Simulation summary

When the reaction RhO2* → RhO* + O* on Rh(211) is calculated with optB88-vdW//rev-vdW-DF2 (remark: this method puts whole depositions too far uphill), the reaction energy (each species adsorbed separately) is -0.25 eV.
When the Σ5 (210)[001] symmetric tilt grain boundary in rock-salt ZrN is calculated with PBEsol + Landauer transport (remark: the same calculation in r2SCAN missed its lab check on pure metals' clean boundaries), the specific resistance is 1.46 fΩ m², the mean electron reflection probability is 61.9 % and the Landauer conductance per area is 0.4224 ×10¹⁵ S/m².
We ran RPBE//rev-vdW-DF2 on the reaction NbCp(CO)3* → Nb(CO)3* + (Cp)* on Si-terminated NbSi2(10-12) (remark: the surface itself rearranges; the saddle has no imaginary mode on a rigid slab; the barrier may be too low, as DFT didn't follow the whole path; the barrier may be far too high, as the path may not begin at the reactant's lowest pose; DFT didn't follow the whole path) and found that its activation barrier from the adsorbed reactant is 1.90 eV.
When the reaction Ru(dmbd)(CO)3* → Ru(dmbd)(CO)2* + CO* on Ru(0001) precovered with 10.1 H per nm² (1.59 nm² cell, dmbd: 2,3-dimethylbutadiene) is calculated with rev-vdW-DF2 (remark: this method missed its lab check on clean surfaces' barriers; the search may have missed a lower arrangement of the layer), the activation barrier from the adsorbed reactant is 0.16 eV, the energy of the transition state relative to the gas-phase reactant is -2.96 eV and the energy of the transition state less that on the clean surface, both relative to the gas is 0.60 eV.